First-principles data

compound	system	functional	remark	mean energy of the 2nd-lowest spin-minority Ta d-like level in the CB above the VB edge [eV]	bottom of the second-lowest minority-spin Ta d level in the conduction band above the valence band edge [eV]	upper edge of the second-lowest minority-spin Ta d level in the conduction band relative to the VBM [eV]	filling of the second-lowest minority-spin Ta d level in the conduction band [%]	Ta character of the second-lowest minority-spin Ta-d level in the CB [%]
rutile GeO2 (P42/mnm) with Ta on 2.08% of the Ge sites (7.5×10²⁰ cm⁻³)	periodic array of neutral dopants, at the undoped r2SCAN lattice, no spin-orbit coupling	LAK on r2SCAN geometries	not checked against measurements; dopant states pin the Fermi level, so the carrier count is an estimate	5.74	5.68	5.79	0.0	71